{"formula": "F-terminated Si(100)-(2×1) (one F per dimer atom)", "case": "one impact of a neutral 5 eV F atom, perpendicular incidence, target point 0.1 Å from the highest Si, line 0.59 Å from F lying 1.5 Å above the top and 0.10 Å from Si lying at the top, substrate at 0 K", "xc": "r2SCAN molecular dynamics", "remark": "the total energy wasn't well conserved; one trajectory, not a mean", "greatest recoil energy of any of the slab's Si atoms [eV]": 2.57, "greatest recoil energy of any of the slab's F atoms [eV]": 3.32}